Computed values

Crystal  Space group  System  experiment  Method  Remark  Result
Ca2N2Ni  C2/m, No. 12  -  -  hybrid DFT (HSE06)  doubtful  calculated lowest direct bandgap 0.662 eV
ScGaB2O6  R-3  -  -  hybrid DFT (HSE06)  -  calculated lowest direct bandgap 6.673 eV; hole eff. mass (directional harmonic avg.) 2.020 m₀
FeKSe2  C2/c, No. 15  -  -  DFT (PBEsol)  -  calculated lowest direct bandgap 0.491 eV
HfPt2S2Se4  P3m1, No. 156  (0001) in-plane biaxial strain of -2.4%  -  sX-LDA  -  calculated lowest direct bandgap 1.378 eV
arsenic(III) selenide  C2/m, No. 12  uniaxial strain ∥ [010]: -1%  unstrained As2Se3 (phase not stated): smallest direct gap 2.0 eV (single crystal, 300 K, optical absorption)  optB88-vdW  -  calculated lowest direct bandgap 0.724 eV
vacancy-ordered double perovskite rubidium chloroplatinate  -  (001) in-plane biaxial strain of +1%  -  DD-RSH-CAM  -  calculated lowest direct bandgap 4.984 eV
stannic sulfide  R-3m, No. 166  -  SnS2 (CdI2 type, P-3m1): smallest direct gap 2.88 eV (single crystal, forbidden direct transitions, optical absorption)  MS0  -  calculated lowest direct bandgap 2.166 eV
BeCd3S2Te2  Pmm2, No. 25  -  -  PBE0  -  calculated lowest direct bandgap 2.252 eV
lead diiodide  Pnma, No. 62  -  PbI2 (P-3m1): band gap 2.32 eV (298 K, direct)  evGW@r²SCAN  -  calculated lowest direct bandgap 3.524 eV
C16H11ClO  P1, No. 1  uniaxial strain ∥ [010]: +1.5%  -  DFT-LDA  -  calculated lowest direct bandgap 2.153 eV
KLa2NbO6  C2/m, No. 12  -  -  r²SCAN50  -  calculated lowest direct bandgap 8.342 eV
AlHS2  Pmn2_1, No. 31  -  -  GW (G0W0@r²SCAN)  -  calculated lowest direct bandgap 3.433 eV; median energy of optical transitions 8.889 eV